DFT results

rock-salt nickel oxide (100)/rhombohedral cesium oxide (10-14)
functional: r2SCAN+rVV10
work of separation: 0.841 J m-2
minimum interfacial distance: 2.02 Å
interface dipole potential: 3.02 eV

Ama2 Sr2SnS4(100) on Cmcm NaAlF4(010)
functional: r2SCAN+rVV10
work of separation: 0.475 J m-2
minimum interfacial distance: 2.46 Å
interface dipole potential: 0.266 eV

orthorhombic InGaN2(100) [wurtzite (11-20)]/tetragonal barium titanate (110), fit 2
functional: r2SCAN+rVV10
work of separation: 1.39 J m-2
minimum interfacial distance: 1.90 Å
interface dipole potential: 1.37 eV

cubic LuRh2(110)/pyrochlore calcium pyroniobate (110)
functional: r2SCAN+rVV10
remark: this method failed a lab check: work of separation
work of separation: 1.69 J m-2

δ-NbN(100)/CsCl-type PrCd(100)
functional: r2SCAN+rVV10
work of separation: 1.95 J m-2
minimum interfacial distance: 2.50 Å
contact potential: 0.393 eV

CuAu(101) on WC-ended W2C(110) (ζ-Fe2N structure)
functional: r2SCAN+rVV10
work of separation: 3.18 J m-2
metal–substrate work of adhesion Wa (not exceeding 2σ_metal): 2.81 J m-2
Young's contact angle: 0 deg
interfacial distance: 1.60 Å

Ag(001) on Ta-ended Ta2N(10−11) (ε-Fe2N structure)
functional: r2SCAN+rVV10
work of separation: 3.05 J m-2
metal–substrate work of adhesion Wa (not exceeding 2σ_metal): 2.59 J m-2
Young's contact angle: 0 deg
interfacial distance: 1.51 Å

cubic cesium bromide (110)/cubic gallium antimonide (110)
functional: r2SCAN+rVV10
work of separation: 0.241 J m-2
minimum interfacial distance: 3.89 Å
interface dipole potential: -0.321 eV